Q: What does DFT (LDA) give for ZrWSe3Te (P3m1, trigonal)?
A: The volume is 22.1 Å³ per atom.

Q: What does r²SCAN+SOC give for Mg3CdZr4Zn4 (I4mm, tetragonal)?
A: The volume is 19.4 Å³ per atom.

Q: What does WC give for RbBC (P63/mmc, hexagonal)?
A: The volume is 12.5 Å³ per atom.

Task: estimate the PET-OMAD-S (machine-learned potential) result for YSc2InN4 (I4/mmm).
Answer: volume 12.4 Å³ per atom

Q: What does DFT-r2SCAN give for FeB-type titanium monosilicide (Pnma, orthorhombic)?
A: The volume is 14.7 Å³ per atom.

Task: estimate the DFT-r2SCAN result for V2Ni4Al3Ga3 (I4/mmm, tetragonal).
Answer: volume 12.5 Å³ per atom

Task: estimate the DFT-HSE06 result for NbTaSi2C4 (P3m1, trigonal) (-0.8% uniaxial strain along [11-20]).
Answer: volume 12.2 Å³ per atom

Task: estimate the DFT-HSE06 result for Gd2Mn2Si5Ge (Amm2, orthorhombic) (remark: doubtful).
Answer: volume 17.8 Å³ per atom

Q: What does PBE0 give for GaAlB2P4 (Pm) (-0.8% biaxial strain in the (100) plane)?
A: The volume is 15.6 Å³ per atom.

Task: estimate the DFT-PBEsol result for AgAuSn4Bi6 (P1, triclinic).
Answer: volume 36.5 Å³ per atom

Task: estimate the MACE-MPA-0+D3(BJ) (machine-learned potential) result for Ba2CaO3 (Immm, orthorhombic).
Answer: volume 18.7 Å³ per atom

Task: estimate the DFT-HSE06 result for AlCoRhNi (Pmmm, orthorhombic) (remark: doubtful: it relaxed to a cell whose proportions differ from the given one's by over 8%).
Answer: volume 12.7 Å³ per atom

Task: estimate the rev-vdW-DF2 result for Ti4GaSn (C2/m).
Answer: volume 17.1 Å³ per atom

Task: estimate the MACE-MPA-0 (machine-learned potential) result for Ba2ZnO2Br2 (C2/m, monoclinic).
Answer: volume 26.1 Å³ per atom

Task: estimate the DFT-HSE06 result for NiNb (P21/m, monoclinic).
Answer: volume 14.0 Å³ per atom

Q: What does DFT-PBEsol give for V4Cr (I4/m)?
A: The volume is 12.5 Å³ per atom.